Simulation summary

formula; symmetry; system; method; remark; result
orthorhombic InPd₂Gd; Immm, no. 71; -; HISS; -; net spin moment 1.84 μB/atom
orthorhombic PdRuLa₂; Amm2, no. 38; -; PBEsol; -; lowest zone-center optical phonon frequency (negative if imaginary) 77.50 1/cm
trigonal Sn₄Hg₃CdSe₄; P3m1, no. 156; -; r2SCAN; doubtful: differences from other cells or methods may come from unequal k-meshes, smearings or other settings; max. Γ phonon freq. (computed cell) 160.6 1/cm
tetragonal Al₂GaPAs₂; I4̄m2, no. 119; -; HSE06; -; calculated band gap 2.07 eV
SrAlInSnO6; R3; -; PBEsol; -; calculated band gap 2.89 eV
MnPtO4; P-1; -; vdW-DF-cx; -; V/N 11.0 Å³ per atom
orthorhombic Ni₂Nb; Cmcm, no. 63; (001)-plane biaxial strain: +1.6%, cell clamped out of plane; r2SCAN; -; "DOS within ~0.2 eV of EF 0.584 states/eV per atom; E_strain 10.24 meV atom⁻¹; average in-plane stress (σxx + σyy)/2 (tensile > 0) 7.507 GPa"
cubic AlZnPdTi; F4̄3m, no. 216; -; HSE03+SOC; -; "DOS within ~0.2 eV of EF 0.399 states/eV per atom; mean Fermi speed 5.006 10⁵ m/s"
cubic AgFr₂AsCl₆; Fm3̄m, no. 225; (001) in-plane biaxial strain of +1.2%; PBEsol; -; V/N 28.0 Å³ per atom
tetragonal RhMo; P4/mmm, no. 123; -; vdW-DF2; without LO-TO splitting; highest optical phonon frequency at Γ 166 1/cm
hexagonal GaHf₂N; P6₃/mmc, no. 194; uniaxial strain ∥ [11̄00]: +1.5%; GAM; -; "E_strain 2.654 meV atom⁻¹; uniaxial stress (tension positive) 3.705 GPa"
Sr2AlTaO6; R-3; -; DD-r2SCANH; -; calculated band gap 6.30 eV
Gd2Cu2GeSn; P-6m2; -; PBEsol+SOC; -; calculated band gap 0.00 eV
trigonal PtHf₂SSe₅; P3m1, no. 156; -; r2SCAN; -; orientationally averaged effective hole mass (harmonic average) 0.988 m_0
tetragonal ZnCo₄La₂Ge₃; P4̄m2, no. 115; -; PBEsol; -; "DOS within ~0.2 eV of EF 0.933 states/eV per atom; isotropic shear modulus μ (Hill approximation) 37.99 GPa; isotropic Young's modulus in the Voigt–Reuss–Hill (VRH) scheme 103.9 GPa; elastic stiffness constant C11 170.5 GPa; elastic stiffness constant C12 95.87 GPa; elastic stiffness constant C13 121.3 GPa"
YIrAl; P-62m; -; r2SCAN; -; DOS within ~0.2 eV of EF 0.709 states/eV per atom